| Formula | Space group | System | Method | Largest paramagnetic-state d-shell local moment at long times [Bohr magnetons] | Highest instantaneous on-site magnetic moment of the d electrons [Bohr magnetons] | Quasiparticle mass enhancement |
|---|---|---|---|---|---|---|
| Nb2Si6W | C222 | at the lattice parameters of V2WSi6 | PBEsol+DMFT | 0.062 | 1.696 | 1.043 |
| Y4Rh4PbSi3 | I4mm | - | PBEsol+DMFT | 0.043 | 1.196 | 1.032 |
| gamma′-tetracobalt nitride | - | +3% (111) biaxial strain | PBEsol+DMFT | 1.772 | 1.938 | 3.425 |
| N5Ta2V3 | P-6m2 | - | PBEsol+DMFT | 0.034 | 1.676 | 1.174 |